Computed values

polar orthorhombic (Pca21) HfO2 with Er on 6.25% of the cation sites and compensating vacancies on 1.56% of the O sites, biaxially strained (0%) (001) film, single Hf30Er2O63 SQS, coherent polarization reversal by exchange of the polar and nonpolar spacer layers / DFT (r2SCAN) (remark: not checked against measurements) / end-point energy difference of the switching path (final minus initial) at fixed dopant arrangement: 15.3 meV per formula unit / spontaneous polarisation along c, taken as half the switched charge: 47.4 μC/cm²
polar orthorhombic (Pca21) Hf0.5Zr0.5O2 with Ta on 12.5% of the cation sites and N on 6.25% of the anion sites, stress-free, one quasi-random Hf14Zr14Ta4O60N4 cell, uniform polarization reversal with the polar and spacer layers swapping roles / DFT (r2SCAN) (remark: not checked against measurements) / end-point energy difference of the switching path (final minus initial) at fixed dopant arrangement: 39.2 meV per formula unit / spontaneous polarisation along c, taken as half the switched charge: 53.5 μC/cm²
polar orthorhombic (Pca21) HfO2 with N on 1.56% of the anion sites and F on 1.56% of the anion sites, stress-free, Hf32O62NF cell, uniform polarization reversal with the polar and spacer layers swapping roles / DFT-PBEsol (remark: not checked against measurements) / end-point energy difference of the switching path (final minus initial) at fixed dopant arrangement: 26.8 meV per formula unit / spontaneous polarisation along c, taken as half the switched charge: 53.4 μC/cm²